Task: estimate the r2SCAN result for HfPtAl2 (Cmcm).
Answer: energy of formation -0.92 eV/atom

Q: What does r2SCAN give for Bi2Ge2O7 (C2/m)?
A: The energy of formation is -1.58 eV/atom.

Task: estimate the r2SCAN result for Sc2FeAl4Ge2 (I4/mmm).
Answer: energy of formation -0.53 eV/atom

Q: What does r2SCAN give for Hf5CoSn3 (P63/mcm)?
A: The energy of formation is -0.41 eV/atom.

Task: estimate the r2SCAN result for Mn2Th3N6 (I4/mmm).
Answer: energy of formation -1.48 eV/atom

Q: What does r2SCAN give for Ca2Ti3O8 (P63mc)?
A: The energy of formation is -3.31 eV/atom.

Task: estimate the r²SCAN+rVV10 result for Sr2SnSe2S2 (P21/m).
Answer: energy of formation -1.57 eV/atom

Task: estimate the r²SCAN+U result for Mn2Nb3VO12 (Pc).
Answer: energy of formation -2.72 eV/atom

Task: estimate the r2SCAN result for Zr6BSb2 (P-62m).
Answer: energy of formation -0.70 eV/atom

Q: What does r2SCAN give for Ca6Sn2NH (Fm-3m)?
A: The energy of formation is -0.92 eV/atom.

Task: estimate the r²SCAN+rVV10 result for C14H22O8P2S2 (P-1).
Answer: energy of formation -0.52 eV/atom

Q: What does r2SCAN give for Sc3CoGa3 (C2/m)?
A: The energy of formation is -0.58 eV/atom.

Q: What does r2SCAN give for Pd8AlGe2 (C2/m)?
A: The energy of formation is -0.51 eV/atom.

Task: estimate the r²SCAN+rVV10 result for Ca7SeBr12 (R-3).
Answer: energy of formation -2.28 eV/atom

Q: What does r2SCAN give for La4Ag2GaAl (R-3m)?
A: The energy of formation is -0.39 eV/atom.

Task: estimate the r2SCAN result for LiHg2CdF8 (P-1).
Answer: energy of formation -1.93 eV/atom

Task: estimate the r2SCAN result for Ba2ZnSn7 (P-4m2).
Answer: energy of formation -0.32 eV/atom

Task: estimate the r2SCAN result for Sr2HgF8 (Immm).
Answer: energy of formation -2.76 eV/atom

Task: estimate the r2SCAN result for Y2Ga (Pnma).
Answer: energy of formation -0.51 eV/atom

Task: estimate the r2SCAN result for Ti6Pd5Cu (Immm).
Answer: energy of formation -0.46 eV/atom

Task: estimate the r2SCAN result for La4PtAg3 (P4/mmm).
Answer: energy of formation -0.49 eV/atom

Q: What does r²SCAN+rVV10 give for RbLiCu2Cl4 (I222)?
A: The energy of formation is -1.40 eV/atom.

Q: What does r2SCAN give for Mg2HfRh3 (P-3m1)?
A: The energy of formation is -0.80 eV/atom.

Task: estimate the r²SCAN+U result for Mg14MnVO16 (P4/mmm).
Answer: energy of formation -2.91 eV/atom